First-principles data

cubic Mn2CoZn (F-43m, cubic), (110) face, film thickness 4.0 Å
functional: PBEsol+SOC
γ_surf: 2.3 J/m²

triclinic Cd5ZnSe6 (P1, triclinic), neutral selenium monovacancy (V_Se) (site 4 of 6), 24-atom supercell, referenced to the pure elements
functional: PBEsol
formation energy: 2.8 eV

tetragonal Y3Ru2Zn (P4/mmm, tetragonal), (110) face, film thickness 7.2 Å
functional: LDA
calculated bandgap: 0.0 eV

monoclinic Zr5Ru (C2/m, monoclinic), (100) face, film thickness 20.5 Å
functional: r2SCAN+SOC
work function φ: 3.4 eV